Simulation summary

Formula & Space group & Functional & Remark & E_mix (ref. Cu2Mo2O7 and Cu2W2O7, both P-1) [meV atom⁻¹] \\
\hline
Cu2MoWO7 & P-1 & HSE & doubtful: it includes the strain energy of another functional's geometry & 1.016 \\